Simulation summary

When Na2Pd3Tl (P6/mmm) is calculated with r2SCAN meta-GGA, the formation energy is -0.2 eV per atom.
When calcium vanadium oxide (Ca₂VO₄) (P2₁/c, monoclinic) is calculated with r²SCAN+U, the formation energy is -3.0 eV per atom.
When magnesium indium selenide (R3̄m, rhombohedral) is calculated with r²SCAN+rVV10, the formation energy is -0.9 eV per atom.
We ran r2SCAN meta-GGA on PdPb7 (I4/m) and found that its formation energy is -0.1 eV per atom.
We ran r²SCAN+rVV10 on intermetallic ZrMn₄Ga₂Sn (I4/mmm, tetragonal) and found that its formation energy is -0.1 eV per atom.
We ran r2SCAN meta-GGA on double perovskite Sr₂ScIrO₆ and found that its formation energy is -2.7 eV per atom.
When Ba2CuReO6 (Imm2) is calculated with r2SCAN meta-GGA, the formation energy is -2.3 eV per atom.
We ran r2SCAN meta-GGA on thallium cadmium telluride (Tl₂Cd₂Te₃) (P4₁2₁2, tetragonal) and found that its formation energy is -0.4 eV per atom.